Calculated properties

Al(CH₃)₂Cl* dissociation into Al(CH₃)₂* and Cl* on Al-terminated Al₃Ta(110) with 8.6 preadsorbed C atoms per nm², lateral cell area: 1.4 nm² by harmonic transition-state theory on optB88-vdW//rev-vdW-DF2 (remark: the same calculation in rev-vdW-DF2 missed its lab check on clean surfaces' barriers; the layer has a lower arrangement that the search missed; the surface itself rearranges; may include a further rebuilding of the surface; further bonds break past the saddle) => log10(reaction probability per collision from the gas) at 300 °C, site blocking by the layer ignored 0.0
amorphous Si₃N₄ surface terminated with 4.3 NH₂ and 4.3 NH groups per nm², band of the antisymmetric N-H stretch of NH2 bonded to Si (the lower in wavenumber of 2 such; one mode per cell) at the reacting site before the step N-H* + HfCl4 → N-HfCl3* + HCl, A_cell = 1.2 nm² by GGA-PBEsol (remark: one small patch, and a learned potential made the glass) => mean bond distance of the stretching bonds 1.025 Å
α-cristobalite SiO2(101) with 4.9 single silanols per nm², band of the bend of CH bonded to two C and Hf (mixed with the C-C stretch of CH bonded to two C and Hf; the highest in wavenumber of 7 such; 2 modes per cell) at the reacting site after the step O-H* + Hf(MeCp)2Me(OMe) → O-Hf(MeCp)Me(OMe)* + MeCpH, 1.6 nm² cell by rev-vdW-DF2 (remark: not checked against measurements; the product may have lower forms) => out-of-plane IR intensity per cell 0.4 km/mol
CHCHCH* dissociation into C₂H₂* and CH* on the Co/Si-terminated CoSi₂(110) surface by rev-vdW-DF2 (remark: not checked against measurements) => ΔrE for separately adsorbed species 0.79 eV
O3≡Ge• dangling bond near the GeO₂/Ge(110) interface, depth in a-GeO₂ = 2.0 Å, relative to interface 2 by r²SCAN (remark: one site in one model; the same calculation in HSE06 missed its lab check) => disproportionation energy U_eff for 2 D^q → D^(q+1) + D^(q−1), q = 0 0.63 eV
diamond (carbon), magnesium–vacancy pair (Mg_C–V_C), charge -1, spin 3/2, about C2h symmetry, nucleus: C with 4 C at 1.53 to 1.55 Å, 2.41 Å from the atom with the most spin, mean of 4 alike, the higher in isotropic coupling's size of 2 such by DD-PBE0 on HSE06 geometries (remark: the ground state is unsure) => ¹³C Fermi contact term a 6.82 MHz, b(¹³C) (where A∥ = a + 2b) 1.19 MHz, N↑ − N↓ in the atom's Voronoi cell 0.025 electrons
monoclinic Al₈Mo₃ (No. 12), carbon–vacancy defect pair (Cᵢ–V_Al), Al vacancy at the 4i site, nearest neighbor Al at 2.65 Å, β = 101° by LAK + defect scattering theory (remark: not checked against measurements; only the initial slope, as a whole at.% may add far less; may not be converged with the cell's size) => orientationally averaged specific residual resistivity (dilute limit) 1340 μΩ cm per at.%
β-Ga2O3 (C2/m), Be on Ga's site next to interstitial Li, charge +1, spin 1/2, on the Ga site with 4 O at a mean 1.84 Å, about Cs symmetry, nucleus: O with 1 Be at 1.56 Å and 2 Ga at 1.83 to 1.94 Å, 2.93 Å from the atom with the most spin, mean of 2 alike by HSE => ¹⁷O isotropic hyperfine coupling constant -3.39 MHz, anisotropic ¹⁷O hyperfine coupling constant b (A∥ = a + 2b) -4.51 MHz, ¹⁷O CQ 5.17 MHz, quadrupole asymmetry parameter 0.57, N↑ − N↓ in the atom's Voronoi cell 0.023 electrons, s-projected spin magnetization within the atom's PAW sphere 0.001 electrons
a-As₂Se₃, reaction Se-Se + H2O → Se-OH + H-Se of one molecule with one Se-Se bond, at one 2.31 Å bond picked as typical, with the attacked Se bonded to 1 Se and 1 As, and the leaving Se to 1 Se and 1 As at an angle of 103° to the bond, in the product by r2SCAN+rVV10 (remark: a learned potential made the glass) => internuclear distance r(Se–Se), attacked atom to leaving atom 3.62 Å, Se–O distance (attacked atom to the molecule's O) 1.82 Å, r(O_mol···H_transferred) 2.63 Å, distance between the leaving Se and the transferred H 1.53 Å
monoclinic hafnium(IV) oxide (No. 14), tungsten–vacancy defect pair (W_Hf–V_O), charge -2, spin 1, on the O site with 3 Hf at a mean 2.08 Å, about C1 symmetry, nucleus: Hf with 7 O at 2.05 to 2.26 Å, 3.73 Å from the atom with the most spin by PBEsol on HSE06 geometries (remark: hardly checked against measurements for such a metal; the ground state is unsure; the isotropic part lacks core polarization) => Hf-177 isotropic HFCC 6.60 MHz, axial part (A∥ − A_iso)/2 of the ¹⁷⁷Hf hyperfine tensor 0.36 MHz
cristobalite-like germanium(IV) selenide (No. 122), substitutional manganese on the germanium site by DD-RSH-CAM (remark: less sure for a partly filled d or f shell; this method missed its lab check) => trap level Et − Ev (1+/0) 0.25 eV, trap depth Ec − Et (1+/0) 2.60 eV, trap level Et − Ev (0/1−) 0.71 eV, trap depth Ec − Et (0/1−) 2.14 eV, trap level Et − Ev (1−/2−) 1.19 eV, trap depth Ec − Et (1−/2−) 1.66 eV
all-amorphous Al₂O₃-on-InGaZn₄O₇ stack, O atom (bonded to 1 O at 1.45 Å and 2 Al at 1.93 to 1.99 Å; 2.8 Å from the defect's centre; 2.2 Å into the amorphous Al2O3 from the interface) at interstitial O (charge 0; 1.4 Å into the amorphous Al2O3 from the interface) in a stack by HSE (remark: one small model of the interface; includes a wider rearrangement of the stack; atoms move off their sites) => ground-state intrinsic atomic orbital (IAO) charge on the oxygen atom -0.42 e